First-principles data

Within harmonic transition-state theory on rev-vdW-DF2, the reaction Ir(CH2CHCH2)3* + O* → Ir(CH2CHCH2)2(CH2CCH2)* + OH* on Ir(111) precovered with 7.4 O per nm² (1.61 nm² cell) (remark: this method missed its lab check on clean surfaces' barriers; the barrier may be too low, as DFT didn't follow the whole path; may be too fast, as any rise to the separated fragments isn't counted) is found to have a 200 °C forward rate constant per site at unit coverages, log10(k/s⁻¹) of 8.0, a 300 °C forward rate constant per site at unit coverages, log10(k/s⁻¹) of 8.8 and a 400 °C forward rate constant per site at unit coverages, log10(k/s⁻¹) of 9.3.

the reaction Rh(EtCp)(chd)* → Rh(cyclo[CH2CHCHCHCHCH])(EtCp)* + H* on Rh(111) precovered with 5.7 NH per nm² (1.57 nm² cell, chd: 1,3-cyclohexadiene) was studied in harmonic transition-state theory on optB88-vdW//rev-vdW-DF2 (remark: the same calculation in rev-vdW-DF2 missed its lab check on clean surfaces' barriers; may be too fast, as any rise to the separated fragments isn't counted), where its lg(k_fwd/s⁻¹) at 200 °C equals 0.0, its lg(k_fwd/s⁻¹) at 300 °C equals 2.3, its lg(k_fwd/s⁻¹) at 400 °C equals 3.9 and its base-10 logarithm of the reaction probability per incident gas molecule at 300 °C, if not blocked by the layer equals -5.4.

Within harmonic transition-state theory on RPBE//rev-vdW-DF2, the reaction Zr(MeCp)2* + H* → Zr(MeCp)* + MeCpH* on Si-terminated ZrSi2(021) (axes c < a < b) (MeCpH: 1-methylcyclopentadiene) (remark: the saddle is only one stage's, and another may be higher; DFT didn't follow the whole path) is found to have a 200 °C forward rate constant per site at unit coverages, log10(k/s⁻¹) of -6.2, a 300 °C forward rate constant per site at unit coverages, log10(k/s⁻¹) of -2.8, a 400 °C forward rate constant per site at unit coverages, log10(k/s⁻¹) of -0.4 and a log10 of the reverse reaction rate per site in s⁻¹ at unit coverages and 300 °C of -1.5.

Within harmonic transition-state theory on RPBE//rev-vdW-DF2, the reaction CC(O)CHC(CF)O* → CC(O)CHC(C)O* + F* on Al/Cu-terminated η2-CuAl(001) (axes b < c < a) (remark: the surface itself rearranges) is found to have a lg(k_fwd/s⁻¹) at 200 °C of 12.7, a lg(k_fwd/s⁻¹) at 300 °C of 12.9, a lg(k_fwd/s⁻¹) at 400 °C of 13.0 and a log10 of the reverse reaction rate per site in s⁻¹ at unit coverages and 300 °C of -6.2.

Within harmonic transition-state theory on r²SCAN+rVV10//rev-vdW-DF2, the reaction Mo(PF3)2* → Mo(PF3)* + PF3* on Mo/Si-terminated tetragonal MoSi2(110) (remark: the same calculation in rev-vdW-DF2 missed its lab check on barriers; a ligand is bound by another atom than usual; no saddle was found on the path) is found to have a lg(k_fwd/s⁻¹) at 200 °C of 11.7, a lg(k_fwd/s⁻¹) at 300 °C of 12.0, a lg(k_fwd/s⁻¹) at 400 °C of 12.3 and a log10 of the reverse reaction rate per site in s⁻¹ at unit coverages and 300 °C of 9.5.

the reaction Si3H8* → SiH3SiH2* + SiH3* on Si-terminated PtSi(011) (axes b < a < c) precovered with 5.1 F per nm² (surface cell area 1.58 nm²) was studied in harmonic transition-state theory on optB88-vdW//rev-vdW-DF2 (remark: the same calculation in rev-vdW-DF2 missed its lab check on clean surfaces' barriers; it may split as it lands; the barrier may be too high, as the path starts above the reactants' lowest state; the surface itself rearranges; the layer rearranges into a higher form than its reference, and a lower one may exist), where its lg(k_fwd/s⁻¹) at 200 °C equals -22.0, its lg(k_fwd/s⁻¹) at 300 °C equals -15.8 and its lg(k_fwd/s⁻¹) at 400 °C equals -11.5.

the reaction Ru(Me-amd)2(CO)2* → Ru(CH3NC(CH3)NCH2)(Me-amd)(CO)2* + H* on Ru/Si-terminated CsCl-type RuSi(110) (Me-amd: N,N'-dimethylacetamidinate) was studied in harmonic transition-state theory on r²SCAN+rVV10//rev-vdW-DF2 (remark: the same calculation in rev-vdW-DF2 missed its lab check on barriers; the barrier may be too low, as DFT didn't follow the whole path), where its lg(k_fwd/s⁻¹) at 200 °C equals 2.5, its lg(k_fwd/s⁻¹) at 300 °C equals 4.1, its lg(k_fwd/s⁻¹) at 400 °C equals 5.2, its log10 of the reverse reaction rate per site in s⁻¹ at unit coverages and 300 °C equals -8.0 and its log₁₀ of the surface reaction probability per collision from the gas phase at 300 °C equals -5.3.

CH₃N(CH₂)NH(ads) → CH₃N(CH)NH(ads) + H(ads) on the Pt(111) surface was studied in harmonic transition-state theory on RPBE//rev-vdW-DF2, where its lg(k_fwd/s⁻¹) at 200 °C equals 13.0, its lg(k_fwd/s⁻¹) at 300 °C equals 13.1, its lg(k_fwd/s⁻¹) at 400 °C equals 13.1 and its log10 of the reverse reaction rate per site in s⁻¹ at unit coverages and 300 °C equals 8.6.

the reaction SiH₃CH₃* → CH₃* + SiH₃* on Si-terminated NbSi₂(10-12) precovered with 7.8 CH₃O per nm² (surface cell area 1.53 nm²) was studied in harmonic transition-state theory on r²SCAN+rVV10//rev-vdW-DF2 (remark: the same calculation in rev-vdW-DF2 missed its lab check on clean surfaces' barriers; the surface itself rearranges; an adsorbed state may be short-lived; the layer rearranges into a higher form than its reference, and a lower one may exist; only an estimate, as no saddle converged), where its lg(k_fwd/s⁻¹) at 200 °C equals -15.2, its lg(k_fwd/s⁻¹) at 300 °C equals -10.9 and its lg(k_fwd/s⁻¹) at 400 °C equals -7.9.

Within harmonic transition-state theory on RPBE//rev-vdW-DF2, SiCl₄* dissociation to SiCl₃* and Cl* on the Ni/Si-terminated NiSi(111) surface at a preadsorbed CO coverage of 6.9 nm⁻² (surface cell area 1.16 nm²) (remark: the surface itself rearranges; may be too fast, as any rise to the separated fragments isn't counted; the reactant is unbound in this method, so this means little) is found to have a lg(k_fwd/s⁻¹) at 200 °C of -14.9, a lg(k_fwd/s⁻¹) at 300 °C of -10.2 and a lg(k_fwd/s⁻¹) at 400 °C of -6.9.

cyclo[CH₂CH₂CH₂CHCH](ads) → cyclo[CH₂CH₂CHCHCH](ads) + H(ads) on Al-terminated ZrAl₃(110) (D0_23 structure) was studied in harmonic transition-state theory on optB88-vdW//rev-vdW-DF2 (remark: the same calculation in rev-vdW-DF2 missed its lab check on barriers), where its lg(k_fwd/s⁻¹) at 200 °C equals 2.2, its lg(k_fwd/s⁻¹) at 300 °C equals 4.1, its lg(k_fwd/s⁻¹) at 400 °C equals 5.4, its log10 of the reverse reaction rate per site in s⁻¹ at unit coverages and 300 °C equals 4.0 and its log₁₀ of the surface reaction probability per collision from the gas phase at 300 °C equals -4.5.

Within harmonic transition-state theory on rev-vdW-DF2, the decomposition of surface-bound CH₂OH to surface-bound CH₂ and OH on aluminum-terminated Ni₂Al₃(10-11) (remark: this method missed its lab check on barriers) is found to have a lg(k_fwd/s⁻¹) at 200 °C of 8.2, a lg(k_fwd/s⁻¹) at 300 °C of 9.2, a lg(k_fwd/s⁻¹) at 400 °C of 9.9 and a log10 of the reverse reaction rate per site in s⁻¹ at unit coverages and 300 °C of -7.0.